Calculated properties

* monoclinic Al6As4SbP (Cm, No. 8): PBEsol+D3(BJ) (remark: doubtful: it includes the strain energy of another functional's geometry) formation energy -0.30 eV per atom